Computed values

[hybrid DFT (HSE06)] Ti2Sn2S5Se3 in Cm, substitutional As impurity at the S site (As_S) (site 3 of 4), 1 out of 10 (remark: doubtful: it includes the strain energy of another functional's geometry): substitution energy E_sub = 1.8 eV
[optPBE-vdW] (001) Ti2AlO5 surface in Cmcm, 9.7 Å thick: density of electronic states g(E) within roughly 0.2 eV on either side of the Fermi level = 0.506 states/eV per atom
[optB88-vdW] (10-11) Ir3Cu2 surface in R-3m, 9.2 Å thick (remark: doubtful: it includes the strain energy of another functional's geometry): specific surface energy = 2.7 J m⁻²
[DFT (LDA)] ZrSnSe4, Y substituting for Zr in a sheet, 1 in 4: vacuum work function = 6.4 eV
[SevenNet-0 (machine-learned potential)] potassium hexahydridosilicate (K2SiH6) in Fm-3m, neutral interstitial F (F_i), 36-atom host supercell, chemical potentials taken from the elemental phases: E_f = -3.4 eV
[DFT (r2SCAN)] Ca2ZnNAs in P4/mmm, substitutional Si impurity at the As site (Si_As), 1 out of 6: density of electronic states g(E) within roughly 0.4 eV on either side of the Fermi level = 0.114 states/eV per atom
[DFT (LDA)] Y5SiSe5 in C2/m, (010) surface, 8.5 Å film: density of electronic states g(E) within roughly 0.2 eV on either side of the Fermi level = 0.336 states/eV per atom
[DFT (LDA)] HfZrCoSi2 in I-4m2: density of electronic states g(E) within roughly 0.4 eV on either side of the Fermi level = 0.883 states/eV per atom, spin polarization P close to the Fermi level = 6.96 %, max. atomic spin moment m_s = 0.585 μB